amorphous SiO2 with 4.1 OH/nm², bis(ethylbenzene)molybdenum adsorbed on a full inhibitor layer of trimethoxy(propyl)silane (bound by Si(nPr)(OMe)3 + H* → SiC5H13O2* + CH4O; 2.8 per nm²), in-plane cell area 1.45 nm² by transition-state theory on HSE06-D3(BJ)//r2SCAN+rVV10 (remark: not checked against measurements; one patch of a glass that a learned potential made; the slab has a lower form; with estimated vibrations) -> Arrhenius activation energy for molecular desorption (250 °C) 0.61 eV, common logarithm of k_des in s⁻¹ for the molecularly adsorbed species leaving intact at 150 °C 11.1, common logarithm of k_des in s⁻¹ for the molecularly adsorbed species leaving intact at 250 °C 12.6